DFT results

[r2SCAN+rVV10] rubidium thulium mercury telluride (RbTmHgTe₃) (space group Cmcm): mean atomic volume = 34 Å³ per atom
[r2SCAN] Sc4Nb2Al3C3 (space group C2/c): mean atomic volume = 16 Å³ per atom